Simulation summary

Compound & Space group & Method & Remark & Result \\
\hline
P2TeS6 & R3 & HSE & - & clamped-ion dielectric permittivity ε(∞) 7.47; refractive index 2.73; n$_{max}$ − n$_{min}$ 0.720; sub-bandgap reflectance 0.216; electronic polarizability α$_e$ 34.7 Å³ per formula unit \\
AlScCaSiO$_6$ & C2 & r²SCAN & - & stiffness matrix element C$_{46}$ 4.2 GPa \\
ZrCu$_2$TeS$_2$ & C2/m & r²SCAN + spin-orbit coupling & The undoped crystal's own electrons and holes change the coefficient by 10 μV/K or more up to 10¹⁹ per cm³ at 600 K and up to 10¹⁹ at 900 K, and the second set's often at heavier doping and lower temperature too. Those values hang on the gap, and on giving electrons and holes the same relaxation time. r2SCAN usually makes a gap too narrow. HSE06 gives these bands a gap of 0.65 eV & undoped electrical conductivity over relaxation time along the best-conducting direction at 300 K 0.039 ×10¹⁸ per Ω m s; undoped electrical conductivity over relaxation time along the best-conducting direction at 600 K 1.2 ×10¹⁸ per Ω m s; undoped electrical conductivity over relaxation time along the best-conducting direction at 900 K 4.6 ×10¹⁸ per Ω m s; electrical conductivity divided by relaxation time (undoped, second-best conducting axis, 300 K) 0.0082 ×10¹⁸ per Ω m s; electrical conductivity divided by relaxation time (undoped, second-best conducting axis, 600 K) 0.25 ×10¹⁸ per Ω m s; electrical conductivity divided by relaxation time (undoped, second-best conducting axis, 900 K) 0.95 ×10¹⁸ per Ω m s \\
ZnCd$_3$O$_4$ & Cmmm & r²SCAN & has imaginary modes & frequency of the most unstable phonon mode -26 cm-1 \\